Ca3Ir2As3 in Cmcm, No. 63, recoil-free γ-ray resonance absorption by iridium-193 / DFT (r2SCAN) / nuclear quadrupole splitting of Ir 2.92 mm/s / electric field gradient Vzz at Ir 18.9 ×10²¹ V/m² / iridium electric field gradient (EFG) asymmetry parameter 0.10
BaYCuSeS2 in Cmcm, No. 63 / r²SCAN+SOC / undoped electrical conductivity over relaxation time along the a axis at 600 K 2e-05 ×10¹⁸ per Ω m s / σb/τ (undoped, 600 K) 5.4e-06 ×10¹⁸ per Ω m s / intrinsic c-axis conductivity per unit relaxation time (σc/τ) at T = 600 K 8.8e-06 ×10¹⁸ per Ω m s
NbPd4Au in C2/m, 197Au Mössbauer spectrum / DFT (r2SCAN) / nuclear quadrupole splitting of Au 1.77 mm/s / electric field gradient Vzz at Au 16.2 ×10²¹ V/m² / gold electric field gradient (EFG) asymmetry parameter 0.44
KAu(NO3)4 in P2_1/c, No. 14, recoil-free γ-ray resonance absorption by gold-197 / DFT (r2SCAN) / nuclear quadrupole splitting of Au 0.61 mm/s / electric field gradient Vzz at Au 5.66 ×10²¹ V/m² / gold electric field gradient (EFG) asymmetry parameter 0.22